- Ag1 P1 Rb2 S4(001) surface in P-1, no. 2, film 10.1 angstroms in thickness: DFT (PBEsol) E_vac − E_VBM 4.04 eV